Compound; Symmetry; Case; Method; Remark; Result
(11-20) BaIr surface; R-3m; 8.7 Å film; PET-OMat-S (machine-learned potential); -; surface energy 0.59 J/m2
Y6Rh5Pd; Cmmm; (010) surface, 14.4 Å film; HISS; -; work function 3.43 eV
NaScBi2O6; R3; Te substituting for Bi (site 1 of 2), 1 in 8; optB88-vdW; doubtful; calculated widest gap near the Fermi level 0.839 eV
HfZr4C5; C2/m; neutral O interstitial, 30-atom cell, from the pure elements; r²SCAN+rVV10; -; formation energy 0.40 eV
gamma-InSe; R3m; Ni on the In site (Ni_In) (site 2 of 2), 1 in 14; r2SCAN; doubtful: it includes the strain energy of another functional's geometry; substitution energy 2.10 eV
ordered W0.5Mo0.5SSe; C2/m; 2D sheet, 1 layer; SevenNet-l3i5+D3(BJ) (machine-learned potential); -; formation energy -0.70 eV/atom
BaAg2SnTe3Se; P1; -; r2SCAN; -; volume 33.2 Å³/atom
(100) ThOsSi3 surface; I4mm; 12.6 Å film; PBEsol; -; surface energy 1.72 J/m2
WRu2; I41/amd; -; PBEsol+DMFT; -; "largest lasting moment of a d shell in the paramagnet 0.095 μB; largest instantaneous moment of a d shell 1.549 μB; mass enhancement of the quasiparticles 1.141"
Ag15HgAl8; C2/m; -; r2SCAN; doubtful: the k-mesh, or the interpolation on it, may be too coarse; lattice constant b 11.56 Å
Heusler ScPd2In; Fm-3m; -; rVV10; -; "density of states within about 0.2 eV of the Fermi level 0.528 states/eV per atom; mean Fermi velocity 6.150 10⁵ m/s"
ordered Ga0.5Al0.5P0.75As0.25; Pm; neutral Ga on the Al site (Ga_Al) (next to 2 As and 2 P), 32-atom cell, from the pure elements; r2SCAN; -; formation energy 0.39 eV